the reaction N2H4* → 2 NH2* on Mo(110) precovered with 2.7 CH2CHCH2 per nm², 1.12 nm² cell | harmonic transition-state theory on optB88-vdW//rev-vdW-DF2 (remark: the same calculation in rev-vdW-DF2 missed its lab check on clean surfaces' barriers) | log10 of the forward rate coefficient in s⁻¹ at 200 °C 12.8 | log10 of the forward rate coefficient in s⁻¹ at 300 °C 12.9 | log10 of the forward rate coefficient in s⁻¹ at 400 °C 13.0 | log10 of the reverse rate constant in s⁻¹ at 300 °C, per site at unit coverages -14.4
the reaction Ru(EtCp)(dmpd)* → Ru(cyclo[C(CHCH3)CHCHCHCH])(dmpd)* + H* on Ru(0001) precovered with 0.6 dmpd per nm², 1.59 nm² cell, dmpd: 2,4-dimethylpentadienyl | harmonic transition-state theory on r2SCAN+rVV10//rev-vdW-DF2 (remark: the same calculation in rev-vdW-DF2 missed its lab check on clean surfaces' barriers; may be too fast, as any rise to the separated fragments isn't counted) | log10 of the forward rate coefficient in s⁻¹ at 200 °C 10.5 | log10 of the forward rate coefficient in s⁻¹ at 300 °C 10.9 | log10 of the forward rate coefficient in s⁻¹ at 400 °C 11.2